Computed values

Calculations on Co grain-boundary diffusion in the (11-22)[1-100] symmetric tilt GB of HCP Ru with RPBE (remark: the same calculation in r2SCAN missed its lab check) yield a migration barrier of the pair of substitutional Co and a vacancy on Ru sites (along [1-100]) of 1.82 eV, a migration barrier of the pair of substitutional Co and a vacancy on Ru sites (along [11-2-3]) of 1.19 eV, a migration barrier of the Co interstitial or interstitialcy (along [1-100]) of 2.62 eV and a migration barrier of the Co interstitial or interstitialcy (along [11-2-3]) of 2.35 eV.